Simulation summary

Ta(CH3)3Cl* + AlH3Cl* → TaH(CH3)3Cl* + AlH2Cl* on Al3Ta(110) (Al termination) was studied in r²SCAN+rVV10//rev-vdW-DF2 (remark: the same calculation in rev-vdW-DF2 missed its lab check), where its E_act vs. separately adsorbed reactants equals 0.59 eV.
Within optB88-vdW//rev-vdW-DF2, the reaction Ru(EtCp)(dmpd)* + O* → Ru(CH3C(CH)CHC(CH2)CH3)(EtCp)* + OH* on Ru(0001) precovered with 5.0 O per nm² (1.59 nm² cell, dmpd: 2,4-dimethylpentadienyl) (remark: the same calculation in rev-vdW-DF2 missed its lab check on clean surfaces' barriers) is found to have an E_act vs. separately adsorbed reactants of 1.33 eV.